Calculated properties

* amorphous SiO₂ surface with 4.1 OH groups per square nanometer, reaction (O)2GaMe* + H2O → (O)2Ga(OH)* + CH4 (co-reactant's ligand exchange; following O-H* + GaMe3 → O-GaMe2* + CH4 and then O-H* + O-GaMe2* → (O)2GaMe* + CH4; the grafted Ga is bonded to two O of the surface), periodic cell with a 1.45 nm² cross section: HSE06-D3(BJ)//r2SCAN+rVV10 (remark: not checked against measurements; one patch of a glass that a learned potential made) E_ads before reaction (negative = bound) -1.00 eV, reaction energy after byproduct desorption, relative to the separated reactants -0.47 eV, reaction energy ΔEr before product desorption, referenced to the separated reactants -0.63 eV, volatile by-product desorption energy 0.16 eV
* β-Ga2O3 (C2/m), S on O's site next to S on O's site, charge +1, spin 1/2, on the O site with 3 Ga at a mean 1.91 Å and the O site with 3 Ga at a mean 1.91 Å, about Ci symmetry, nucleus: O with 3 Ga at 1.84 to 1.93 Å, 3.15 Å from the atom with the most spin, mean of 2 alike: HSE06 hybrid DFT (remark: this charge is never the stable one) a_iso(¹⁷O) -22.6 MHz, A_dip(¹⁷O) (A∥ = A_iso + 2A_dip) -4.32 MHz, electric quadrupole interaction constant eQV_zz/h of O-17 6.86 MHz, asymmetry parameter of the electric-field-gradient (EFG) tensor 0.11, net unpaired spin inside the atomic Voronoi polyhedron 0.029 electrons, site-projected net spin of s character (PAW sphere) 0.003 electrons
* GaN, vacancy–magnesium complex (VGa–MgGa), N↑ − N↓ equivalent to 1 μB at q = +1 and 0 μB at q = 0: r2SCAN + one-dimensional multiphonon theory with HSE06 coupling (remark: the spin is unsure; other routes probably dominate; depends on where the coupling is taken; such values missed their lab check badly, and real capture can be far faster) electron-capture cross section of the +1 charge state at 300 K, direct multiphonon process 8.1e-24 cm²
* crystalline InGaZnO₄ (R3m) at a substitutional Te doping level of 1.4×10²¹/cm³ (In-site fraction 11.1%), Ga/Zn layer-ordered crystal, periodic neutral dopants on Cs sites, pristine r2SCAN cell, no SOC: TASK on r2SCAN geometries (remark: the same calculation in HSE06 missed its lab check; another form is close in energy, and other methods may prefer it) Burstein–Moss shift of the undoped host at the same electron concentration in the rigid-band approximation 1.265 eV, optical effective mass of the undoped host in the rigid-band approximation at the same electron concentration 0.476 m_0, unscreened plasma energy of the undoped host in the rigid-band approximation at the same electron concentration 1.99 eV
* HCl-treated Si(110) (starting termination of one H per top Si, uptake of 0.8 HCl per nm²), recoil ejection of Cl from the surface, Cl recoil perpendicular to and away from the surface, site 0.85 Å below the outermost atom, 1 Cl–Si surface bond, cell area 1.25 nm², 0 K: r2SCAN meta-GGA (remark: Bader's method divides the host's own bonds unreliably) average Bader charge on the bonded Si neighbours prior to recoil 0.57 e
* ZnTe, scandium dopant on a zinc site (ScZn), N↑ − N↓ equivalent to 0 μB at q = +1 and 1 μB at q = 0: HSE06 hybrid DFT (remark: such energies were too low in their lab check) vertical luminescence energy for conduction-band electron capture, initial defect charge +1 0.38 eV, vertical photoionization energy for electron emission from charge state 0 0.73 eV, vertical emission energy for radiative capture of a hole by the defect in charge state 0 1.51 eV, vertical photoionization energy for hole emission from charge state +1 1.86 eV
* slab of hexagonal wurtzite Zn₀.₆₇Mg₀.₃₃O(0001) in contact on both sides with the Ti-terminated surface of short-circuited TiB₂(0001) electrodes, N = 8 cation planes, zigzag-chain ordering of the minority cation, TiB₂ (AlB₂ type) strained to the film, monodomain: r2SCAN+rVV10 (remark: not checked against measurements; the electrode is strained by up to 7.3%; an interface reacted) εzz at the film center (relative to bulk at the same in-plane lattice) 0.6 %
* the reaction Si3H8* → SiH3SiH2SiH2* + H* on Si-terminated tetragonal WSi2(112) precovered with 4.8 CH3 per nm², 1.24 nm² cell: RPBE//rev-vdW-DF2 (remark: not checked against measurements) surface reaction energy ΔE, each adsorbate in its own cell 0.85 eV
* GaAs, sulfur–beryllium complex (SAs–BeGa), ground-state structure at each charge state q: HSE06 hybrid DFT isotropic elastic dipole in charge state 0 (positive for lattice expansion) -7.7 eV
* Hf (P63/mmc), Mo migration by the vacancy mechanism, on Hf's site, paired with a vacancy of Hf: PBEsol on r2SCAN geometries (remark: the same calculation in r2SCAN missed its lab check on differences between solutes) intrinsic diffusion activation energy (equilibrium vacancies) 2.86 eV, extrinsic diffusion activation energy (fixed vacancy concentration) 0.50 eV
* Mg3CdTe4 (P-43m), interstitial Al, an ordered alloy: r2SCAN+rVV10 with HSE06 band edges (remark: a lower state may be missing; spin-orbit coupling matters here, and is left out; a charge may not be stable; the host's gap may be too narrow) acceptor ionization energy (0/-) 2.50 eV, Ec − ε(0/-) 0.25 eV
* polar orthorhombic (Pca21) ZrO2, (101) film at -1% biaxial strain, uniform polarization reversal with the polar and spacer layers swapping roles: DFT (PBEsol) (remark: not checked against measurements) switched charge density along c divided by two (Ps) 56.9 μC/cm2
* oxygen vacancy near the a-La₂O₃/a-SiO₂ interface, distance to interface 1 = 3.3 Å, in a-SiO₂, Si coordination number 2, EF − E_VBM(a-La₂O₃) = 0, μ from the O₂ molecule: r2SCAN meta-GGA (remark: one site in one model; not converged with the cell's size; not checked against measurements) ΔEf, charge state -2 12.42 eV
* H₃PO₄-mediated Si–O bond scission in the SiO₂ model cluster Si(OH)F₂-OSiH₃ in water, 1 extra explicit H2O, 1 M etchant, associative mechanism: r2SCAN-D4/SMD//B3LYP-D4 (remark: this method missed its lab check) ΔGRC relative to isolated reactants (T = 25 °C) 15.1 kJ/mol, Gibbs energy change from the separated reactants to the first intermediate (adduct) at 25 °C 20.5 kJ/mol, ΔG of the second intermediate vs. separated reactants (adduct, 25 °C) 52.3 kJ/mol, Gibbs energy ΔG of the Si–O bond-breaking transition state TS3 at 25 °C referenced to infinitely separated reactants 52.3 kJ/mol, free energy of the product complex with respect to the isolated reactants at 25 °C 26.4 kJ/mol
* wurtzite ZnO (P63mc), As on O's site, net spin 0 μB at charge +3 and 1 μB at charge +2: r2SCAN meta-GGA (remark: it has rearranged away from the named sites; the same atoms are lower as another defect; one charge is never the lowest (negative U); this method missed its lab check) ε(3+/2+) − Ev 0.21 eV, Ec − ε(3+/2+) 1.05 eV
* CH₃OH adsorbed on Rh(211) with an Cl precoverage of 5.6 nm⁻², simulation cell of 1.07 nm² in the surface plane: r2SCAN+rVV10//rev-vdW-DF2 (remark: the same calculation in rev-vdW-DF2 missed its lab check on clean surfaces; the slab's lower magnetic state isn't used) ΔE_ads (negative for stable adsorption) -0.94 eV, change in adsorption energy relative to the clean surface (positive = weaker binding) 0.04 eV
* anatase TiO₂ (I4₁/amd), bismuth dopant on a titanium site (BiTi), charge 0, spin 1/2, about D2d symmetry, nucleus: O with 2 Ti at 1.89 to 1.96 Å and 1 Bi at 2.11 Å, 2.11 Å from the atom with the most spin, mean of 4 alike: r2SCAN on HSE06 geometries (remark: this charge is never the stable one) electric quadrupole interaction constant eQV_zz/h of O-17 -3.40 MHz, net unpaired spin inside the atomic Voronoi polyhedron 0.077 electrons
* CH₃/Al-terminated θ-CuAl₂(001) with 2.2 hfac nm⁻² preadsorbed, 1.83 nm² cell, hfac: hexafluoroacetylacetonate: optB88-vdW//rev-vdW-DF2 (remark: the same calculation in rev-vdW-DF2 missed its lab check on clean surfaces; the surface itself rearranges; the layer rearranges into a lower form than its reference; the search may have missed a lower arrangement of the layer) ΔE_ads (negative for stable adsorption) -2.29 eV
* pristine (110) facet of Cu, ordered monolayer of the phosphonic acid C10H6F17O3P (R-PO(OH)2 → RPO3H* + ½ H2, R = 1H,1H,2H,2H-perfluorodecyl): BEEF-vdW on rev-vdW-DF2 geometries (remark: not checked against measurements; a thicker slab binds a little more weakly; a small difference, which magnifies errors) grafting energy per additional molecule between grafting densities of 2.79 and 3.19 nm⁻² (negative = favourable) -2.8 eV, grafting energy per additional molecule between grafting densities of 3.19 and 3.72 nm⁻² (negative = favourable) -3.0 eV
* AlN, titanium–calcium complex (TiAl–CaAl), charge -1, spin 1/2, about Cs symmetry, nucleus: Al with 4 N at 1.84 to 1.90 Å, 3.16 Å from the atom with the most spin, mean of 2 alike: PBEsol on HSE06 geometries quadrupole coupling constant CQ(²⁷Al) -2.85 MHz, net unpaired spin inside the atomic Voronoi polyhedron 0.003 electrons
* amorphous oxide of Ga and Zn in the atomic ratio 1:5, Zn atom (bonded to 4 O at 1.96 to 2.03 Å), melt-quench model no. 3, without defects: r2SCAN meta-GGA (remark: such values missed their lab check; a learned potential made the glass) zinc-67 quadrupolar coupling C_Q -22.3 MHz, EFG tensor asymmetry 0.39
* La/P co-substituted Pca2₁ Hf₀.₅Zr₀.₅O₂ (La on 3.12% of cation sites, P on 3.12% of cation sites), zero stress, single Hf₁₅Zr₁₅LaPO₆₄ SQS, single domain, axis 1 ∥ long axis, axis 3 ∥ P (fluorite reference): DFT (PBEsol) (remark: not checked against measurements) stiffness matrix element C44 80 GPa, stiffness matrix element C55 74 GPa, stiffness matrix element C66 108 GPa
* (100)-oriented Si₀.₅Ge₀.₅ (2×1 surface reconstruction, termination of 1 Cl/dimer atom), one impact of a neutral 15 eV Ar atom, polar angle 0°, aim 0.1 Å from highest Si, trajectory clearing Cl at 1.9 Å above the top by 0.64 Å and Si at the top by 0.10 Å, T_slab = 0 K, depth origin at the host's highest atom, positive downward: r2SCAN molecular dynamics (remark: one trajectory, not a mean) net potential-energy increase ΔEp after 476.3 fs 6.81 eV
* a-LaAlO₃, reaction La-O + HCl → La-Cl + H-O of one molecule with one La-O bond, at one 2.5 Å bond picked for a low transition state, with the attacked La bonded to 6 O, and the leaving O to 1 Al and 3 La at angles of 91°, 111° and 141° to the bond, in the product: r2SCAN+rVV10 (remark: a learned potential made the glass; other bonds change too; the molecule falls apart with no barrier) Bader charge on the attacked La atom 2.13 e, Bader charge of the leaving oxygen -1.47 e, Bader charge on the Cl atom of the molecule -0.73 e, Bader charge of the transferred hydrogen 0.63 e
* atomic Cl adsorbed on Ni/Si-terminated NiSi(111) precovered with 1.9 Me-amd per nm², 1.54 nm² cell, Me-amd: N,N'-dimethylacetamidinate: optB88-vdW//rev-vdW-DF2 (remark: the same calculation in rev-vdW-DF2 missed its lab check on clean surfaces; the layer rearranges into a higher form than its reference, and a lower one may exist; the search may have missed a lower arrangement of the layer; the clean surface's cell may differ in width) change in adsorption energy relative to the clean surface (positive = weaker binding) 0.13 eV
* wurtzite GaN with Zn on 16.7% of the cation sites and Si on 16.7% of the cation sites, (0001) film at 0% biaxial strain, one quasi-random Ga32Zn8Si8N48 cell, uniform polarization reversal through the layered hexagonal structure: HSE06 on r2SCAN+rVV10 geometries (remark: not checked against measurements) energy barrier for polarization reversal 569.1 meV per formula unit
* a-HfO₂ with each replaced O exchanged for 2 F, 0.8 per nm², starting from the bare surface, recoil ejection of HfF from the surface, outward-normal kick to the whole HfF group incl. shared ligands, 5 Hf-O and 1 F-Hf bonds to the surface, Hf 1.08 Å below the highest atom, 1.19 nm² cell, 0 K, one trajectory, 20.49 eV recoil, departing fragment = kicked atoms plus ligands that stayed on them, minus any that broke away: r2SCAN molecular dynamics (remark: a learned potential made the glass) Δz(t = 13.28 fs) of the outgoing fragment 0.58 Å, Δz(t = 24.21 fs) of the outgoing fragment 1.02 Å, Δz(t = 37.84 fs) of the outgoing fragment 1.53 Å, Δz(t = 51.91 fs) of the outgoing fragment 2.02 Å, Δz(t = 67.86 fs) of the outgoing fragment 2.52 Å, Δz(t = 85.69 fs) of the outgoing fragment 3.02 Å
* amorphous oxide of In and Zn in the atomic ratio 5:1, O atom (bonded to 3 In and 1 Zn at 2.01 to 2.36 Å), melt-quench model no. 5, without defects: r2SCAN meta-GGA (remark: such values missed their lab check; a learned potential made the glass) ¹⁷O NMR quadrupolar coupling parameter C_Q 1.66 MHz, EFG tensor asymmetry 0.87
* a-InGaZnO₄, reaction Zn-O + CH3OH → Zn-OCH3 + H-O of one molecule with one Zn-O bond, arithmetic mean across 3 typical bonds: r2SCAN+rVV10 (remark: this method missed its lab check on reaction energies; a learned potential made the glass; the search is unsure in glasses with a metal; many such bonds gave no path; at some sites the attacked bond doesn't fully break; at some sites it includes a lasting rearrangement of the glass) reaction energy relative to the gas-phase molecule and the pristine glass (negative = exothermic) 2.19 eV
* amorphous Si2N2O, reaction Si-N + H2S → Si-SH + H-N of one molecule with one Si-N bond, at one 1.87 Å bond picked for a low transition state and for a low product, with the attacked Si bonded to 1 O and 3 N, and the leaving N to 3 Si at angles of 89° and 153° to the bond, at the transition state: r2SCAN+rVV10 (remark: a learned potential made the glass; a higher saddle may lie on the way) magnitude of the imaginary frequency with all other glass atoms fixed 923 cm^-1, Si···N separation of the attacked centre and the leaving atom 2.83 Å, distance from the molecule-derived S to the attacked Si site 2.25 Å, distance between the S of the molecule and the transferred H 1.57 Å, distance between the leaving-group nitrogen and the transferring hydrogen 1.63 Å
* cleavage of the Si–H bond in Si(SiH₃)F₂-H (Si cluster model) by aqueous NH₂O⁻, 1 M etchant, 3 more waters treated explicitly, associative channel: ωB97M-V/C-PCM//B3LYP-D4 (remark: this method missed its lab check) activation free energy at 25 °C (largest rise from the reactants or any earlier minimum, on or off the pathway) 61.2 kJ/mol, log10 of the reaction rate per bond in 1/s from the Eyring equation at 25 °C with 1 M etchant 2.1
* transition state for the gas-phase ligand-exchange reaction HfF₄ + SiH₂I₂ → HfF₃I + SiH₂FI, singlet PES: ωB97X-D3(BJ) bond-breaking Hf···F distance 2.17 Å, breaking-bond Hf-F MBO 0.36, bond-breaking Si···I distance 2.75 Å, breaking-bond Si-I MBO 0.61, r_Hf–I (forming bond) 2.81 Å, MBO(Hf···I) for the bond being formed 0.68